| Crystal | Space group | Case | Theory | Remark | Surface energy per unit area [J/m^2] |
|---|---|---|---|---|---|
| (100) tetragonal Nb2FeB2 surface | P4/mbm, tetragonal | - | DFT (r2SCAN) | - | 3.3 |
| Lu2MgSe4 | Fd-3m | (100) surface | r2SCAN+rVV10 | may be polar | 0.9 |
| (201) monoclinic LaPd3Si2 surface | C2/m, monoclinic | - | DFT (r2SCAN) | - | 1.4 |
| (0001) hexagonal MoRu3 surface | P-6m2, hexagonal | - | DFT (LDA) | - | 2.9 |
| Tl2CdGeTe4 | I-42m | (110) surface | DFT (r2SCAN) | - | 0.2 |
| BaMg2P2 | P-3m1 | (10-12) surface | DFT (r2SCAN) | - | 0.7 |
| Na3MoCl6 | P-31c | (20-21) surface | r2SCAN+U+rVV10 | - | 0.3 |
| BiZr4Te3 | P-6m2 | (20-21) surface | DFT (r2SCAN) | - | 0.9 |
| BiSe2 | R-3m | (10-14) surface | r2SCAN+D4 | - | 0.2 |
| (11-20) rhombohedral YBiTe3 surface | R3m, rhombohedral | - | r2SCAN+rVV10 | - | 0.7 |
| (210) orthorhombic UPtZn surface | Pnma, orthorhombic | - | DFT (r2SCAN) | - | 1.2 |
| (211) tetragonal Co5Pt4 surface | I4/mmm, tetragonal | - | DFT (r2SCAN) | - | 2.1 |
| (10-1) monoclinic CaTi2F10 surface | C2/m, monoclinic | - | DFT (r2SCAN) | - | 0.2 |
| Dy2Co2In | Cmmm | (041) surface | DFT (r2SCAN) | - | 1.2 |
| (311) cubic SiAs4Se8 surface | F-43m, cubic | - | r2SCAN+rVV10 | - | 0.3 |
| (100) spinel cobalt(II) chromite surface | Fd-3m, cubic | - | r2SCAN+U | may be polar | 2.0 |
| NbRe | Cmmm | (110) surface | DFT-PBEsol | - | 3.2 |
| BaAl3Si | I4mm | (110) surface | DFT-PBEsol | - | 0.9 |
| (101) tetragonal SrAg8In4 surface | I4/mmm, tetragonal | - | DFT (r2SCAN) | - | 0.6 |
| ZrNF | P21/c | (100) surface | DFT (r2SCAN) | - | 0.8 |
| (112) orthorhombic Nd2Ni2Al surface | Immm, orthorhombic | treated as non-magnetic | DFT (r2SCAN) | - | 1.1 |
| orthorhombic YbBr2 (ytterbium dibromide) | Pbca, orthorhombic | (210) face | DFT (r2SCAN) | perhaps lowered by a distortion | 0.3 |
| Hf5NiSn3 | P63/mcm | (10-10) surface, no spin | DFT (LDA) | - | 1.5 |
| (10-13) hexagonal ThHg2 surface | P6_3/mmc, hexagonal | - | DFT (r2SCAN) | - | 1.1 |
| (101) stannite Cu2ZnSiTe4 surface | - | - | r2SCAN+rVV10 | - | 0.6 |
| (010) monoclinic Hg2ZnTe3 surface | Cc, monoclinic | - | r2SCAN+rVV10 | - | 0.3 |
| (20-1) alpha-sodium vanadium trioxide surface | C2/c, monoclinic | - | r2SCAN+rVV10 | - | 0.6 |
| (10-11) rhombohedral Sb4TeS2 surface | R-3m, rhombohedral | - | optB88-vdW | - | 0.5 |
| (013) orthorhombic Ca3Au3In surface | Pnma, orthorhombic | - | DFT-PBEsol | - | 0.8 |
| (011) monoclinic NaSbBr4 surface | P2/c, monoclinic | - | r2SCAN+rVV10 | - | 0.2 |
| (001) tetragonal TbOBr surface | P4/nmm, tetragonal | - | DFT (r2SCAN) | - | 0.0 |
| (211) Heusler Co2NbAl surface | Fm-3m, cubic | - | DFT (r2SCAN) | - | 3.0 |